Simulation summary

Task: estimate the r2SCAN-D4/SMD//B3LYP-D4 result for OH⁻-mediated Ga–P bond scission in the GaP model cluster GaCl2(H2O)-PH2 in water (3 further explicit waters, etchant at 1 mol/L, hydrolysis) (remark: this method missed its lab check; the change with temperature is unreliable; the metal has fewer neighbors than in many solids, so may react far more easily than its film; the metal may hold too few waters; ωB97M-V's barriers on metals are below measured ones).
Answer: log10 of the Eyring rate per bond in s⁻¹ (80 °C, 1 mol/L of etchant) -2.4

Q: What does LC-ωPBE-D3(BJ)/SMD//B3LYP-D4 give for the aqueous hydrolysis of the Si-N bond of Si(OH)3-NH2 (Si3N4 cluster model) assisted by F⁻ (3 further explicit waters, etchant at 1 mol/L, associative path) (remark: this method missed its lab check; the change with temperature is unreliable; a lower path may exist; ωB97M-V's Si-N barriers are far below those from measured etch rates)?
A: The log10 of the Eyring rate per bond in s⁻¹ (80 °C, 1 mol/L of etchant) is 2.0.

Q: What does r2SCAN-D4/SMD//B3LYP-D4 give for the breaking of the Si-N bond by H2F3⁻(aq) in SiN_x modeled as the cluster Si(NHSiH3)2(OH)-NHSiH3 (3 further explicit waters, etchant at 1 mol/L, associative path) (remark: this method missed its lab check; the change with temperature is unreliable; ωB97M-V's Si-N barriers are far below those from measured etch rates)?
A: The log10 of the Eyring rate per bond in s⁻¹ (80 °C, 1 mol/L of etchant) is 6.0.

Task: estimate the ωB97M-V/C-PCM//B3LYP-D4 result for Y–O bond cleavage by HCl in the yttrium silicate cluster model Y(OH)2(H2O)-OSi(OH)3 in aqueous solution (3 further explicit waters, etchant at 1 mol/L, its parts already together, a path on which the metal first binds the new group) (remark: this method missed its lab check; the change with temperature is unreliable; the metal has fewer neighbors than in many solids, so may react far more easily than its film; the metal may hold too few waters; ωB97M-V's barriers on metals are below measured ones; forms with a further bridge, which can be much lower, were left out).
Answer: log10 of the Eyring rate per bond in s⁻¹ (80 °C, 1 mol/L of preassociated etchant) 6.5

Task: estimate the ωB97M-V/C-PCM//B3LYP-D4 result for Si–Ge bond oxidation in Si(GeH3)2(OH)-GeH3 (SiGe model cluster) by aqueous HO2⁻ (3 further explicit waters, etchant at 1 mol/L, multistep oxidation) (remark: this method missed its lab check; the change with temperature is unreliable; ωB97M-V's barriers for Ge and SiGe are far above those from measured etch rates).
Answer: log10 of the Eyring rate per bond in s⁻¹ (80 °C, 1 mol/L of etchant) 7.7

Task: estimate the PBE0-D3(BJ)/SMD//B3LYP-D4 result for the HF-aided breaking of the Si-Si bond by H2O under aqueous conditions in silicon modeled as the cluster Si(SiH3)2(OH)-SiH3 (3 further explicit waters, etchant at 1 mol/L, associative path) (remark: this method missed its lab check; the change with temperature is unreliable).
Answer: log10 of the Eyring rate per bond in s⁻¹ (80 °C, 1 mol/L of etchant) -7.6

Q: What does LC-ωPBE-D3(BJ)/SMD//B3LYP-D4 give for Al–O bond cleavage by NH3 in the aluminum silicate cluster model Al(OH)2(H2O)-OSi(OH)3 in aqueous solution (3 further explicit waters, etchant at 1 mol/L, a path on which the metal first binds the new group) (remark: this method missed its lab check; the change with temperature is unreliable; the metal has fewer neighbors than in many solids, so may react far more easily than its film; the metal may hold too few waters; ωB97M-V's barriers on metals are below measured ones; forms with a further bridge, which can be much lower, were left out)?
A: The log10 of the Eyring rate per bond in s⁻¹ (80 °C, 1 mol/L of etchant) is 4.4.

Q: What does LC-ωPBE-D3(BJ)/SMD//B3LYP-D4 give for the aqueous-phase hydrolysis of the Si-O linkage by H3O⁺ in the Si(OH)3-OSi(OH)3 cluster representing SiO2 (4 further explicit waters, etchant at 1 mol/L, associative path) (remark: this method missed its lab check; the change with temperature is unreliable; probably too high, as the hydronium must stay beside the bond)?
A: The log10 of the Eyring rate per bond in s⁻¹ (80 °C, 1 mol/L of etchant) is -1.6 and the log10 of the Eyring rate per bond in s⁻¹ (160 °C, 1 mol/L of etchant) is -1.0.